Crystal; Space group; Method; Remark; Minimum optical phonon frequency ω_min at the Γ point (imaginary modes negative) [cm^-1]
MnMoP2; P63/mmc; HSE; doubtful; 77.27